DFT results

According to r²SCAN+rVV10, SiH2(NHtBu)2 adsorbed on fluorinated bixbyite In2O3(111), with 3.4 bridging F per nm² (coverage 0.56 per nm², reacted: split into SiC8H21N2 (on In and O) and H (on O), 1 Si-H bond opened) (remark: not checked against measurements; electrons probably enter the slab's conduction band, so it's sensitive to the cell and method; other products may be lower) has an adsorption energy of the reacted state relative to the gas-phase molecule (negative if exothermic) of -2.70 eV.

At the RPBE-D3//r²SCAN+rVV10 level, SiH2I2 adsorbed on GaN(0001), with OH on three in four of the top Ga atoms and H2O on the rest (coverage 0.95 per nm², reacted: split into SiOH3I (with OH from the surface, unbound) and I (on Ga), 1 I-Si bond opened) (remark: not checked against measurements; the slab has an unscreened polarization field; the surface is metastable, as it has a lower form; other products may be lower) shows an adsorption energy of the reacted state relative to the gas-phase molecule (negative if exothermic) of -1.45 eV.

According to r²SCAN+rVV10, hexafluorobutadiene adsorbed on Si0.5Ge0.5(100), with OH on each dimer's Si and H on its Ge, on alternate sides of the row (coverage 0.82 per nm², reacted: 1 of its C on 1 Ge, 1 of its C on 1 Si, inserted into a surface bond, and in the surface 1 Ge-Si bond opened) (remark: not checked against measurements; one random arrangement of the alloy; other products may be lower) has an adsorption energy of the reacted state relative to the gas-phase molecule (negative if exothermic) of -1.41 eV.

At the rev-vdW-DF2 level, F2 adsorbed on bare Al(111) (coverage 0.91 per nm², reacted: split into 2 × F (on Al), 1 F-F bond opened) (remark: the same calculation in r2SCAN+rVV10 missed its lab check) shows an adsorption energy of the reacted state relative to the gas-phase molecule (negative if exothermic) of -8.31 eV.

At the r²SCAN+rVV10 level, InMe3 adsorbed on chlorinated α-Al2O3(0001), with 5.1 terminal Cl and 5.1 bridging OH per nm² (coverage 0.73 per nm², reacted: split into InC2H6Cl (with Cl from the surface, on Cl) and CH3 (on Al), 1 In-C bond opened) (remark: not checked against measurements; other products may be lower) shows an adsorption energy of the reacted state relative to the gas-phase molecule (negative if exothermic) of -1.01 eV.

According to HSE06-D3//r²SCAN+rVV10, bare Ge(111)-(2×2) with adatoms and rest atoms, with adsorbed O3 (coverage 0.60 per nm², reacted: split into O2 (on Ge) and O (on Ge), 1 O-O bond opened) (remark: the same calculation in r2SCAN+rVV10 missed its lab check; other products may be lower) has an adsorption energy of the reacted state relative to the gas-phase molecule (negative if exothermic) of -6.50 eV.

According to HSE06-D3//r²SCAN+rVV10, the WCl5/AlN(10-10) adsorption system with a bare substrate (coverage 1.08 per nm², reacted: split into WCl4 (on Al and N) and Cl (on Al), 1 W-Cl bond opened) (remark: not checked against measurements; other products may be lower) has an adsorption energy of the reacted state relative to the gas-phase molecule (negative if exothermic) of -7.04 eV.

At the RPBE-D3//r²SCAN+rVV10 level, the B2H6/Cu2O(111) adsorption system with a bare substrate (coverage 0.81 per nm², reacted: 1 of its B on 1 Cu, 1 of its B on 1 O, 2 of its H on 1 Cu, rearranged, and in the adsorbate 1 B-H bond opened) (remark: not checked against measurements; other products may be lower) shows an adsorption energy of the reacted state relative to the gas-phase molecule (negative if exothermic) of -1.48 eV.

According to r²SCAN+rVV10, SiH2Cl2 adsorbed on bare rutile-phase GeO2(110) (coverage 0.93 per nm², reacted: split into SiHCl2 (on O) and H (on O), 1 Si-H bond opened) (remark: not checked against measurements; electrons probably enter the slab's conduction band, so it's sensitive to the cell and method; depends on the slab's thickness; other products may be lower) has an adsorption energy of the reacted state relative to the gas-phase molecule (negative if exothermic) of -1.20 eV.

At the HSE06-D3//r²SCAN+rVV10 level, Br2 adsorbate on a bare m-HfO2(-111) slab (coverage 0.76 per nm², reacted: split into Br (on Hf) and Br (on O), 1 Br-Br bond opened) (remark: not checked against measurements; other products may be lower) shows an adsorption energy of the reacted state relative to the gas-phase molecule (negative if exothermic) of -1.28 eV.

According to rev-vdW-DF2//r²SCAN+rVV10, WCl5 adsorbed on bare β-Ga2O3(010) (coverage 0.73 per nm², reacted: split into WCl4 (on Ga and O) and Cl (on Ga), 1 W-Cl bond opened) (remark: not checked against measurements; the surface is metastable, as it has a lower form; other products may be lower) has an adsorption energy of the reacted state relative to the gas-phase molecule (negative if exothermic) of -4.42 eV.

According to HSE06-D3//r²SCAN+rVV10, O3 on β-Si3N4(10-10) with surface coverages of 4.5 NH2/nm² and 4.5 NH/nm² (coverage 0.76 per nm², reacted: split into NOH2 (with NH2 from the surface, unbound) and O2 (on Si), 1 O-O bond opened) (remark: not checked against measurements; other products may be lower) has an adsorption energy of the reacted state relative to the gas-phase molecule (negative if exothermic) of -1.33 eV.